{"compound": "Ta3Mo2Fe", "space_group": "P4/mmm, #123", "method": "DFT-PBEsol", "lowest optical phonon at the zone centre (negative if imaginary) [cm⁻¹]": 70.67}
{"compound": "FeCo4", "space_group": "P-3m1", "method": "EAM (force field)", "lowest optical phonon at the zone centre (negative if imaginary) [cm⁻¹]": 40.12}
{"compound": "Al3BP3As", "space_group": "Pmm2, #25", "method": "PET-OMAD-S (machine-learned potential)", "lowest optical phonon at the zone centre (negative if imaginary) [cm⁻¹]": 59.03}
{"compound": "ScZrRuGa", "space_group": "P4mm, #99", "method": "PET-OMAD-S (machine-learned potential)", "lowest optical phonon at the zone centre (negative if imaginary) [cm⁻¹]": 132.8}
{"compound": "YPSe4", "space_group": "P-1, #2", "method": "PET-MAD-S 1.6+D3(BJ) (machine-learned potential)", "lowest optical phonon at the zone centre (negative if imaginary) [cm⁻¹]": 53.91}
{"compound": "Ca3Ag3AsSb2", "space_group": "P-62m, #189", "method": "DFT-PBEsol", "lowest optical phonon at the zone centre (negative if imaginary) [cm⁻¹]": 61.83}
{"compound": "Y2Pd2Au", "space_group": "P4/mbm", "method": "PET-OMAD-S (machine-learned potential)", "lowest optical phonon at the zone centre (negative if imaginary) [cm⁻¹]": 48.54}
{"compound": "Pt4Cu", "space_group": "R-3m, #166", "method": "MEAM (force field)", "lowest optical phonon at the zone centre (negative if imaginary) [cm⁻¹]": 45.75}
{"compound": "LaY4Ag", "space_group": "P4/mmm", "method": "DFT-PBEsol", "lowest optical phonon at the zone centre (negative if imaginary) [cm⁻¹]": 52.61}
{"compound": "TiIr2", "space_group": "Cmmm, #65", "method": "PET-MAD-S 1.6 (machine-learned potential)", "lowest optical phonon at the zone centre (negative if imaginary) [cm⁻¹]": 87.30}
{"compound": "MgNb2Ir2", "space_group": "P4/mbm, #127", "method": "PET-OMat-S (machine-learned potential)", "lowest optical phonon at the zone centre (negative if imaginary) [cm⁻¹]": 57.38}
{"compound": "PdAgF4", "space_group": "P2_1/c, #14", "method": "DFT-PBEsol", "lowest optical phonon at the zone centre (negative if imaginary) [cm⁻¹]": 49.33}
{"compound": "Mg3Sc4Al", "space_group": "P4/mmm, #123", "method": "DFT-PBEsol", "lowest optical phonon at the zone centre (negative if imaginary) [cm⁻¹]": 96.84}
{"compound": "LaNi2BiSb", "space_group": "P4/nmm, #129", "method": "MACE-MPA-0 (machine-learned potential)", "lowest optical phonon at the zone centre (negative if imaginary) [cm⁻¹]": -51.06}
{"compound": "Zr2AgAl", "space_group": "I4/mmm, #139", "method": "EAM (force field)", "lowest optical phonon at the zone centre (negative if imaginary) [cm⁻¹]": 110.9}
{"compound": "TiTaW", "space_group": "P3m1, #156", "method": "EAM (force field)", "lowest optical phonon at the zone centre (negative if imaginary) [cm⁻¹]": 96.06}
{"compound": "Ti2Pt3", "space_group": "Cmcm, #63", "method": "MEAM (force field)", "lowest optical phonon at the zone centre (negative if imaginary) [cm⁻¹]": 94.15}
{"compound": "LaCo2SiP", "space_group": "I4mm, #107", "method": "DFT (r2SCAN)", "lowest optical phonon at the zone centre (negative if imaginary) [cm⁻¹]": 145.0}
{"compound": "TaW2Mo4", "space_group": "I4mm, #107", "method": "PET-MAD-S 1.6 (machine-learned potential)", "lowest optical phonon at the zone centre (negative if imaginary) [cm⁻¹]": 71.52}
{"compound": "MgZrNi2", "space_group": "Amm2, #38", "method": "SevenNet-0 (machine-learned potential)", "lowest optical phonon at the zone centre (negative if imaginary) [cm⁻¹]": 118.8}
{"compound": "CaSn2Bi2", "space_group": "Cmcm, #63", "method": "PET-MAD-S 1.6 (machine-learned potential)", "remark": "doubtful: it relaxed to a cell whose proportions differ from the given one's by over 8%", "lowest optical phonon at the zone centre (negative if imaginary) [cm⁻¹]": -38.43}
{"compound": "Ag2Zn2TeO6", "space_group": "C2/m", "method": "DFT-PBEsol", "lowest optical phonon at the zone centre (negative if imaginary) [cm⁻¹]": 57.38}
{"compound": "TaZn3", "space_group": "P6_3/mmc, #194", "method": "DFT-PBEsol", "lowest optical phonon at the zone centre (negative if imaginary) [cm⁻¹]": 66.28}
{"compound": "Tl2HgSiTe4", "space_group": "I-42m, #121", "method": "PET-OMat-S (machine-learned potential)", "lowest optical phonon at the zone centre (negative if imaginary) [cm⁻¹]": 15.71}
{"compound": "Pt8Sb", "space_group": "I4/mmm", "method": "DFT-PBEsol", "lowest optical phonon at the zone centre (negative if imaginary) [cm⁻¹]": 72.57}
{"compound": "Pd2InGa", "space_group": "P4/mmm, #123", "method": "DFT-PBEsol", "lowest optical phonon at the zone centre (negative if imaginary) [cm⁻¹]": 78.84}
{"compound": "Ba5SSe4", "space_group": "Immm, #71", "method": "MACE-MPA-0 (machine-learned potential)", "lowest optical phonon at the zone centre (negative if imaginary) [cm⁻¹]": 51.40}
{"compound": "MgScPd4Ga2", "space_group": "R-3m", "method": "SevenNet-0 (machine-learned potential)", "lowest optical phonon at the zone centre (negative if imaginary) [cm⁻¹]": 43.14}
{"compound": "FePt2Au", "space_group": "R-3m, #166", "method": "PET-OMat-S (machine-learned potential)", "lowest optical phonon at the zone centre (negative if imaginary) [cm⁻¹]": 41.73}
{"compound": "Sc5Ir4Pd", "space_group": "P4/mmm, #123", "method": "PET-OMAD-S (machine-learned potential)", "lowest optical phonon at the zone centre (negative if imaginary) [cm⁻¹]": 48.87}
{"compound": "NbW3Mo", "space_group": "Fmm2", "method": "MACE-MPA-0 (machine-learned potential)", "lowest optical phonon at the zone centre (negative if imaginary) [cm⁻¹]": 69.38}
{"compound": "LaZrTe3", "space_group": "C2/m, #12", "method": "PET-MAD-S 1.6 (machine-learned potential)", "lowest optical phonon at the zone centre (negative if imaginary) [cm⁻¹]": 58.01}